Simulation summary

amorphous SiO2 surface model (OH coverage = 4.1 nm⁻²), band of the scissor of CH2 bonded to C and N (mixed with the antisymmetric deformation of CH3 bonded to C; antisymmetric deformation of CH3 bonded to N; the lower in wavenumber of 2 such; one mode per cell) at the reacting site before the step O-H* + (O)2Hf(NEtMe)2* → (O)3Hf(NEtMe)* + HNEtMe (earlier: Hf(NEtMe)4 binds at O-H and loses NEtMe as HNEtMe, then the grafted group loses NEtMe as HNEtMe to another O-H), cell area 1.5 nm² / DFT-PBEsol (remark: not checked against measurements; one small patch, and a learned potential made the glass) / infrared intensity (per cell, field normal to the surface) 0.3 km/mol